Computed values

| Crystal | Symmetry | System | Functional | Remark | Surface energy γ [J m⁻²] |
|---|---|---|---|---|---|
| CsH2N(110) surface | P21/m, monoclinic | 9.6 Å thick film | PBEsol | - | 0.05 |
| Au4Ag3In2 | C2/m | (001) surface, 8.4 Å film | r²SCAN | - | 0.98 |
| InRuSc(110) surface | I4mm, tetragonal | 4.7 Å thick film | PBEsol | - | 1.49 |
| AgInMg2S4(010) surface | Cm, monoclinic | 4.1 Å thick film | PBEsol | - | 0.43 |
| Au5Zn4Al | P4/mmm | (110) surface, 6.7 Å film | PBEsol | - | 0.91 |
| O'3-NaNiO2 | C2/m | (100) surface, 7.5 Å film | PBEsol | - | 0.98 |
| Gd2Si2O7 | P21/c | (010) surface, 5.5 Å film | PBEsol | - | 1.07 |
| In3Ir2Sc3(10-10) surface | P-62m, hexagonal | 6.4 Å thick film | r²SCAN | - | 1.62 |
| Ag6AlIn(11-20) surface | R-3, rhombohedral | 11.5 Å thick film | SOGGA | doubtful: it includes the strain energy of another functional's geometry | 1.01 |
| AgGa2Sc2(100) surface | P4/mbm, tetragonal | 6.7 Å thick film | HSE06 | doubtful: it includes the strain energy of another functional's geometry | 1.58 |
| AlTi2(10-10) surface | P63/mmc, hexagonal | 11.7 Å thick film | PET-OMat-S (machine-learned potential) | - | 2.11 |
| Al5CuNi2(11-20) surface | R3m, rhombohedral | 4.2 Å thick film | MACE-MPA-0 (machine-learned potential) | - | 1.25 |
| CsF4Sb(100) surface | C2, monoclinic | 11.3 Å thick film | r²SCAN | - | 0.12 |
| Au2PbY2(100) surface | P42/mnm, tetragonal | 7.9 Å thick film | HSE06 | doubtful: it includes the strain energy of another functional's geometry | 1.15 |
| Sc4IrNi2 | R-3m | (0001) surface, 14.4 Å film | LDA | doubtful: it includes the strain energy of another functional's geometry | 1.15 |
| Zr2PdH2 | I4/mmm | (100) surface, 6.3 Å film | HSE06 | doubtful: it includes the strain energy of another functional's geometry | 1.75 |
| MoAlN2 | P3m1 | (11-20) surface, 9.0 Å film | HSE06 | doubtful: it includes the strain energy of another functional's geometry | 0.84 |
| Sn2YZn(100) surface | P4/nmm, tetragonal | 6.5 Å thick film | OFR2 | doubtful: it includes the strain energy of another functional's geometry | 1.02 |
| Al2As3Ga3N2(11-20) surface | R3m, rhombohedral | 3.7 Å thick film | PBEsol | - | 0.19 |
| AlPt2SiZn4(11-20) surface | P-6m2, hexagonal | 6.3 Å thick film | HSE06 | doubtful: it includes the strain energy of another functional's geometry | 1.32 |
| Bi2CaSc(11-20) surface | R-3m, rhombohedral | 12.7 Å thick film | SevenNet-l3i5 (machine-learned potential) | - | 0.64 |
| AlAsGaN(100) surface | Pmn21, orthorhombic | 13.9 Å thick film | PBEsol | - | 0.60 |
| ScRh4 | I4/m | (110) surface, 4.3 Å film | r²SCAN | - | 2.36 |
| CaPd2Sc2(100) surface | P4/mbm, tetragonal | 11.7 Å thick film | HSE06 | doubtful: it includes the strain energy of another functional's geometry | 1.11 |
| Bi3Br2NaO4(110) surface | Amm2, orthorhombic | 3.9 Å thick film | N12 | doubtful: it includes the strain energy of another functional's geometry | 0.35 |
| AgBiSn2(001) surface | Cmcm, orthorhombic | 8.5 Å thick film | r²SCAN | - | 0.44 |
| Pb5S4Te | Immm | (010) surface, 12.1 Å film | PET-OMAD-S (machine-learned potential) | - | 0.14 |
| Al2SrTe4(100) surface | I422, tetragonal | 4.1 Å thick film | PET-OMAD-S (machine-learned potential) | - | 0.21 |
| CdHgSSe | P3m1 | (11-20) surface, 8.5 Å film | PBEsol | - | 0.24 |
| Au6Ba2MgSi(11-20) surface | R-3m, rhombohedral | 10.1 Å thick film | HSEsol | doubtful: it includes the strain energy of another functional's geometry | 0.71 |
| AlIn3Sb4(100) surface | C2/m, monoclinic | 14.0 Å thick film | HSE06 | doubtful: it includes the strain energy of another functional's geometry | 0.37 |
| Fe2GeSi | P4/mmm | (110) surface, 7.9 Å film | PBEsol | - | 1.61 |